Computed values

Crystal; Space group; System; Functional; Remark; Configurational energy relative to the ordered P3m1 structure containing 33% unlike pairs [meV/atom]
GaAlInP3; P3m1; P3m1 atomic arrangement with 50% mixed pairs; PET-OMAD-S+D3(BJ) (machine-learned potential); -; -8.440
MgZnO2; P3m1; P3m1 order with 17% unlike pairs; SCAN; doubtful: it includes the strain energy of another functional's geometry; 2.098
MgZn2O3; P63mc; -; DFT (PBE); doubtful: it includes the strain energy of another functional's geometry; 0.045
ordered Ga0.5Al0.5N; P3m1; P3m1 atomic arrangement with 17% mixed pairs; rSCAN; doubtful: it includes the strain energy of another functional's geometry; -0.086